DFT results

crystal; symmetry; system; experimental value; method; remark; result
LaNbSi3; I4mm; -; -; r2SCAN; -; "density 5.30 g/cc; E_compound − E_competing phases 414 meV per atom; energy of cohesion 5.14 eV/atom; DOS(EF) 0.59 per eV per atom"
strontium orthostannate (Sr2SnO4); Pbam; -; -; r2SCAN; -; formation enthalpy -2.61 eV/atom
GdIrSi3; I4mm; -; -; Meep, on r2SCAN; -; "contrast for dense lines and spaces on the mask 94.1 %; mask-induced best-focus difference between two pitches 6.6 nm"
Zn3BeTe4; P-43m; -; -; HSEsol; -; total magnetic moment per atom 0.00 μB per atom
ErAsSe; Pnma; -; -; Boltzmann equation in r2SCAN+rVV10; "without scattering by electrons; metallic, and in good metals electrons carry most of the heat; the lattice part leaves out scattering by electrons, so may be too high"; "ratio of maximum to minimum directional lattice thermal conductivity at room temperature from the Boltzmann transport equation with the r2SCAN functional 3.09; smallest eigenvalue of the κL tensor at room temperature (r2SCAN-BTE) 2.81 W/mK; average lattice thermal conductivity at room temperature (r2SCAN+rVV10) 6.44 W/mK"
BaZn2Sn2; P4/nmm; -; density = 6.63 g/cm³ (CaBe2Ge2 type, measured density); r2SCAN; -; "density 6.56 g/cc; E_compound − E_competing phases -21 meV per atom; energy of cohesion 2.77 eV/atom; DOS(EF) 0.25 per eV per atom"
Ta6O; C2/m; (110) surface; -; r2SCAN; -; surface energy per unit area 2.77 J m⁻²
Ta8CN7; Fm-3m; -; -; r2SCAN; -; "density 15.09 g/cc; E_compound − E_competing phases 325 meV per atom; energy of cohesion 7.50 eV/atom; DOS(EF) 0.40 per eV per atom"